{"compound": "Zn₂GeF₆", "space_group": "#162", "method": "DFT-r2SCAN", "incompressibility [GPa]": 86}